Within r2SCAN with a full core hole, an O atom (of a hydroxyl; neighbours Zn at 2.02 Å (which has 4 O), Ga at 2.16 Å (5 O), In at 2.32 Å (6 O); H at 0.991 Å; 0.99 Å from the defect) at interstitial H (charge +1; as a hydroxyl; nearest metals Zn at 2.4 Å, Zn at 2.5 Å, In at 2.6 Å, Ga at 2.9 Å and In at 3.0 Å) in melt-quenched amorphous InGaZnO₄ (quench rate 3 K/ps) (spectral broadening 1 eV, measured ZnO peak used as the energy calibration standard) (remark: not checked against measurements; a learned potential made the glass; includes a lasting rearrangement of the glass) is found to have an O K-edge absorption intensity at the top of peak 1 of 2 (as a cross section) of 1.12 Mb and an O K-edge XAS peak cross-section (peak 2 of 2) of 1.58 Mb.